Simulation summary

SnGe2SiO8 (space group P2/m) was studied in PBEsol, where its cell parameter a equals 4.423 Å, its length of lattice vector b equals 2.924 Å, its unit cell dimension c equals 8.988 Å, its calculated density equals 6.001 g cm⁻³, its average distance from each atom to its closest neighbor equals 1.867 Å and its average nearest-neighbor distance around Sn (CN = 6) equals 2.031 Å.